At the RPBE//rev-vdW-DF2 level, IrF6* → IrF5* + F* on Ir(211) precovered with 7.3 O/nm² (A = 1.09 nm²) (remark: the layer rearranges into a higher form than its reference, and a lower one may exist; any barrier to entering the layer is left out) shows an Ea,app (from the gas-phase reactant) of 1.05 eV.

At the DD-PBE0 on r2SCAN geometries level, amorphous LaAlO3 with one added Co atom (charge state +3, EF at midgap, averaged over the lowest-energy site of each cell) (remark: not checked against measurements; a learned potential made the glass) shows an incorporation energy relative to an isolated Co atom of -2.44 eV.

At the rev-vdW-DF2 level, the band of the bend of OH bonded to three La (the highest in wavenumber of 4 such; one mode per cell) at the reacting site before the step O-H* + HfCl4 → O-HfCl3* + HCl on hydroxylated hexagonal La2O3(0001) at a coverage of 10.0 OH per nm² (simulation cell of 1.2 nm²) (remark: such values missed their lab check in r2SCAN+rVV10; one of several forms of this termination) shows an ω_harm of 737 cm⁻¹.

At the r2SCAN+rVV10 level, a single Si adatom supported on a MoTe2 monolayer sheet (remark: this method missed its lab check on barriers; functionals disagree on its spin) shows an adatom migration barrier for hopping in the most favorable direction of 0.119 eV.

According to r2SCAN-D4/SMD//B3LYP-D4, the aqueous cleavage of the Si-N bond of Si(NH2)3-NH2 (a cluster model of silicon nitride) by acid hydrolysis with H3O⁺ (4 further explicit waters, etchant at 1 mol/L, associative path) (remark: this method missed its lab check; in ωB97M-V/SMD it lies below a neighboring minimum, so is no barrier from that side) has a Gibbs free energy change from the isolated reactants to the second transition state (hydrogen transfer) at 25 °C of -36.9 kJ mol⁻¹ and a Gibbs free energy change at 25 °C from the separated reactants to the third transition state (2 H transfers) of -35.2 kJ mol⁻¹.

According to PBEsol (partly with r2SCAN force constants) + T-matrix and Boltzmann transport, the Sb vacancy in gallium(III) antimonide-I (charge state +3, free-carrier scattering neglected) (remark: the same calculation in r2SCAN missed its lab check on dopants that give free carriers; the defect's scattering is probably a little low; the host's gap nearly or wholly closes in this functional; a lower structure may have been missed; this charge state may not be the stable one) has a defect concentration for a 10% reduction in lattice thermal conductivity at room temperature of 1.3e+18 per cm³ and a defect concentration for a 50% reduction in lattice thermal conductivity at room temperature of 2.2e+19 per cm³.

According to DFT-r2SCAN, a single Ar atom inserted into amorphous Ru50Ta50 (average over simulation cells) (remark: not checked against measurements; a site's energy may be too low, if the glass itself settled; a most stable site has a host atom moved to another place, and a lower one may have been missed; a learned potential made the glass) has a zero-point correction to the solution energy at the most stable site (from Ar gas) of 0.04 eV.

According to binary-encounter-Bethe (BEB) theory on G0W0 levels//ωB97X-D3(BJ), gaseous MgH(vinyl) (name: hydrido(vinyl)magnesium) (remark: not checked against measurements) has a total ionization cross section at an incident electron energy of 70 eV of 9.04 Å², a total ionization cross section at an incident electron energy of 100 eV of 8.42 Å², a total ionization cross section at an incident electron energy of 200 eV of 6.29 Å², a total ionization cross section at an incident electron energy of 500 eV of 3.53 Å² and a total ionization cross section at an incident electron energy of 1000 eV of 2.10 Å².

At the HSE06+D3(BJ) level, an O dangling bond (backed by two Hf) with Cl in place of the O near the interface of amorphous HfO2 on monolayer MoS2 (in the amorphous HfO2, 1.2 Å away from interface 2) (remark: one site in one model; not checked against measurements) shows a passivation reaction energy (negative if exothermic) exchanging atoms with Cl2 molecules and O2 molecules (Fermi level at mid-gap of monolayer MoS2) of -0.37 eV.

According to DFT-r2SCAN, a Ga atom (neighbours O at 1.83, 1.85 and 1.96 Å; H at 1.59 Å; nearest metal Ga at 2.86 Å; 1.59 Å from the defect) at an O vacancy holding two H (charge +2; as one H on metal and a hydroxyl; the missing O was bonded to 1 In and 2 Ga; nearest metals Ga at 1.8 Å, In at 2.2 Å, Ga at 2.5 Å, Ga at 3.4 Å and Ga at 3.8 Å) in amorphous In-Ga-Zn-O (In:Ga:Zn = 2:3:1) (remark: not checked against measurements; a learned potential made the glass; without the cell's charged background, about 0.2 eV higher per unit of positive charge; with the core hole its sign may differ) has an initial-state gallium 1s core-electron binding energy minus its mean value in the film without defects of 0.65 eV and an initial-state contribution to the Ga 1s binding energy shift, referenced to the same atom with no defect present of 0.21 eV.

According to r2SCAN on r2SCAN+rVV10 geometries, a surface Si atom (bonded to F and 2 Si, and to F of the adsorbate; 1.5 Å below the adsorbate-free surface's top heavy atom; one of 2 alike) beside reacted SF6 (split into F4S (with no bond to the surface) and 2 × F (on Si)) on fluorine-passivated Si(100)-2×1 surface with a single F on every dimer atom (0.85 nm⁻² coverage) (remark: other products may be lower) has a Bader charge on Si in the ground state of 1.53 e, a q_Bader(Si) with the core hole (hole charge included) of 0.91 e and a CLS_max − CLS_min for Si 2p3/2 over like atoms (initial state) of 0.05 eV.

At the PBEsol ΔSCF on r2SCAN+rVV10 geometries level, an O atom (in C2H6GaO; bonded to H and Ga, and to Hf of the surface) of the adsorbed product of the step O-GaEt2* + H2O → O-GaEt(OH)* + C2H6 (earlier: GaEt3 binds at O-H and loses Et as C2H6) on hydroxylated monoclinic HfO2(-111), with 2.3 terminal OH and 2.3 bridging OH per nm² (coverage 0.76 per nm²) (remark: its lab check passed, but had no case like this; the product may have lower forms) shows an O 1s BE (vs. E_vac of the adsorbate-free surface, one-point calibration to experiment) of 537.18 eV and an oxygen 1s core-electron binding energy shift (ΔCEBE) from the same level in the substrate of 1.83 eV.

At the rev-vdW-DF2 on r2SCAN+rVV10 geometries level, the reaction Al-O + NH3 → Al-NH2 + H-O of one molecule with one Al-O bond in amorphous Al3O3N network (at the bond with the lowest TS energy found) (remark: barely checked against measurements; a learned potential made the glass; probably about 0.2 eV too low, to judge by coupled cluster on molecules; the search is unsure in glasses with a metal; the attacked bond doesn't fully break; a higher saddle may lie on the way; includes the molecule's move from another atom, where it may react more easily) shows an ETS − E(lowest state of the molecule beside the bond) of 0.63 eV.

According to RPBE on rescaled rev-vdW-DF2 geometries, the chlorine atom adsorbed on the Sc termination of ScSi(010) (axes c < a < b, 1.7 Cl atoms/nm², most stable site) (remark: the same calculation in rev-vdW-DF2 missed its lab check on pure metals) has a Cl adsorption energy, reference gaseous HCl minus one-half H2, negative = exothermic of -2.14 eV.

According to G0W0@ωB97X-D3(BJ)//ωB97X-D3(BJ), gaseous ZrCpH3 (name: (cyclopentadienyl)trihydridozirconium) (remark: not checked against measurements) has an EB of occupied level 7 (numbered from the HOMO, degenerate levels grouped) of 18.1 eV, an EB of occupied level 8 (numbered from the HOMO, degenerate levels grouped) of 18.6 eV, an EB of occupied level 9 (numbered from the HOMO, degenerate levels grouped) of 23.1 eV, an EB of occupied level 10 (numbered from the HOMO, degenerate levels grouped) of 27.6 eV and an EB of occupied level 11 (numbered from the HOMO, degenerate levels grouped) of 36.7 eV.

According to HSE06 on r2SCAN geometries, a Zn atom (bonded to 4 O; 2.59 Å from the defect) at interstitial H (charge +1; as a hydroxyl; nearest metals Zn at 2.4 Å, Ga at 2.5 Å, Zn at 2.6 Å, Zn at 2.6 Å and Zn at 2.8 Å) in amorphous oxide of Ga and Zn in the atomic ratio 1:5 (remark: such values missed their lab check; a learned potential made the glass; includes a lasting rearrangement of the glass) has a C_Q(⁶⁷Zn) of -19.4 MHz.